formula & system & theory & remark & d(C–O) [Å] & minimum bond distance r$_{min}$(C–C) [Å] & maximum bond distance r$_{max}$(C–C) [Å] & height above the topmost non-hydrogen atom of the adsorbate-free surface [Å] \\
\hline
surface of dried amorphous SiO$_2$, with exposed Si atoms under strain and 1.4 free OH per square nanometre & C atom (in C5HF6O2; bonded to O and 2 C; one of 2 alike) of reacted hexafluoroacetylacetone (enol) (split into C5HF6O2 (on Si) and H (on O)), coverage 0.69 per nm² & r2SCAN+rVV10 & one small patch, and a learned potential made the glass; the surface is metastable, as it has a lower form; other products may be lower & 1.21 & 1.46 & 1.55 & 1.1 \\